V$_6$GaSn (Pm-3) by DFT (r2SCAN) → volume 14.9 Å³/atom
Ni$_2$ZnSi$_2$ (P-3m1) by DFT (r2SCAN) → states at the Fermi level 0.22 per eV per atom
Li$_2$Au$_5$Cd (I4/mmm) by DFT (r2SCAN) → plasma frequency 7.68 eV, rms Fermi velocity 11.5 ×10⁵ m/s, resistivity times mean free path 10.0 ×10⁻¹⁶ Ω m², lowest plasma frequency 7.57 eV, highest plasma frequency 7.74 eV, resistivity times mean free path along best axis 9.78 ×10⁻¹⁶ Ω m²
Li$_4$Ge (P2$_1$3) by DFT (r2SCAN) → electrons per atom (filled shells, Ge 4s) 1.6, band centre from the valence band top (filled shells, Ge 4s) -7.74 eV, electrons per atom (filled shells, Ge 4p) 4.2, band centre from the valence band top (filled shells, Ge 4p) -1.38 eV
In$_2$AlF$_5$ (Cmcm) by r2SCAN+rVV10 → electrons per atom (filled shells, In 5s) 1.7, band centre from the valence band top (filled shells, In 5s) -1.77 eV, electrons per atom (filled shells, In 5p) 0.5, band centre from the valence band top (filled shells, In 5p) -3.75 eV, electrons per atom (filled shells, Al 3p) 0.6, band centre from the valence band top (filled shells, Al 3p) -6.23 eV
RhAsTe (Pca21) by DFT (r2SCAN) → distance to the next valence band 0.28 eV
MnPd$_4$Al$_5$ (P4/mmm) by DFT (r2SCAN) → mean Bader basin volume (Mn) 16.2 Å³, mean Bader basin volume (Pd) 21.7 Å³, mean Bader basin volume (Al) 7.8 Å³
MgGa$_2$I$_8$ (C2/m) by hybrid DFT (HSE06) → calculated least direct gap 2.87 eV, calculated band gap with spin-orbit coupling 2.45 eV, calculated least direct gap with spin-orbit coupling 2.57 eV
BaGd$_2$O$_4$ (Pnma) by DFT (r2SCAN) → electrons per atom (filled shells, O 2p) 5.0, band centre from the valence band top (filled shells, O 2p) -1.40 eV
Y7CuS5 (Cmcm) by DFT (r2SCAN) → resistivity times mean free path along worst axis 32.8 ×10⁻¹⁶ Ω m²
Ba$_4$CaCu$_3$O$_9$ (Pm-3n) by DFT (r2SCAN) → mean Bader basin volume (Ba) 23.2 Å³, mean Bader basin volume (Ca) 10.3 Å³, mean Bader basin volume (Cu) 12.6 Å³, mean Bader basin volume (O) 13.4 Å³
BaPdZn$_3$ (Pm-3m) by DFT (r2SCAN) → interband ε2 (0.5 eV) 42, interband ε2 (0.75 eV) 21, interband ε2 (1 eV) 4.9, interband ε2 (1.25 eV) 4.6, interband ε2 (1.5 eV) 11, interband ε2 (2 eV) 15